Simulation summary

La2MoO6 [P21/c], at 300 K; DFT-r2SCAN; cubic forces at classical thermal displacements percent of harmonic: 16; four phonon percent of heat carrying phonons scattering: 10; tunnelling percent of conductivity: 25
ordered Mg₀.₅Hg₀.₅S [R3m, No. 160], at 300 kelvin; DFT-r2SCAN; cubic forces at classical thermal displacements percent of harmonic: 26; four phonon percent of heat carrying phonons scattering: 31; tunnelling percent of conductivity: 3
A15 Nb3Pt [Pm-3n], at 300 K; DFT-r2SCAN; cubic forces at classical thermal displacements percent of harmonic: 12; four phonon percent of heat carrying phonons scattering: 5; tunnelling percent of conductivity: 3
SrSnTeO₆ [P312, No. 149], at 300 kelvin; DFT-r2SCAN; cubic forces at classical thermal displacements percent of harmonic: 13; four phonon percent of heat carrying phonons scattering: 5; tunnelling percent of conductivity: 2
orthorhombic CaGe₂O₅, at 300 kelvin; DFT-r2SCAN; cubic forces at classical thermal displacements percent of harmonic: 13; four phonon percent of heat carrying phonons scattering: 3; tunnelling percent of conductivity: 6
MnTa₂O₆ (manganese tantalum oxide) [P4₂/mnm, No. 136], at 300 kelvin; r2SCAN+U; cubic forces at classical thermal displacements percent of harmonic: 14; four phonon percent of heat carrying phonons scattering: 14; tunnelling percent of conductivity: 10
beta-SnB₄O₇, at 600 kelvin; DFT-r2SCAN; cubic forces at classical thermal displacements percent of harmonic: 14; four phonon percent of heat carrying phonons scattering: 14; tunnelling percent of conductivity: 26
Sm₂ReO₅ (samarium rhenium oxide) [P4/n, No. 85], at 300 kelvin; DFT-r2SCAN; cubic forces at classical thermal displacements percent of harmonic: 15; four phonon percent of heat carrying phonons scattering: 5; tunnelling percent of conductivity: 10
Bi2In4S9 [P21/m], at 300 K; r2SCAN+rVV10; cubic forces at classical thermal displacements percent of harmonic: 18; four phonon percent of heat carrying phonons scattering: 17; tunnelling percent of conductivity: 32
Cs3Tb2Br9 [R-3c], at 300 K; r2SCAN+rVV10; cubic forces at classical thermal displacements percent of harmonic: 24; four phonon percent of heat carrying phonons scattering: 21; tunnelling percent of conductivity: 40
ZnGa₂O₄ spinel, at 600 kelvin; DFT-r2SCAN; cubic forces at classical thermal displacements percent of harmonic: 20; four phonon percent of heat carrying phonons scattering: 9; tunnelling percent of conductivity: 7
Li4Sr3Ge2N6 [C2/m], at 300 K; DFT-r2SCAN; cubic forces at classical thermal displacements percent of harmonic: 18; four phonon percent of heat carrying phonons scattering: 11; tunnelling percent of conductivity: 15
LaPO4 [P21/c], at 300 K; DFT-r2SCAN; cubic forces at classical thermal displacements percent of harmonic: 13; four phonon percent of heat carrying phonons scattering: 8; tunnelling percent of conductivity: 9
CdAl₄Sb₄S [R3m, No. 160], at 300 kelvin; r2SCAN+rVV10; cubic forces at classical thermal displacements percent of harmonic: 18; four phonon percent of heat carrying phonons scattering: 21; tunnelling percent of conductivity: 0.00
LuN [Fm-3m], at 600 K; DFT-r2SCAN; cubic forces at classical thermal displacements percent of harmonic: 16; four phonon percent of heat carrying phonons scattering: 18; tunnelling percent of conductivity: 2
Cu₂CdIn₂Se₅ (copper cadmium indium selenide) [Cm, No. 8], at 300 kelvin; r2SCAN+rVV10; cubic forces at classical thermal displacements percent of harmonic: 23; four phonon percent of heat carrying phonons scattering: 24; tunnelling percent of conductivity: 3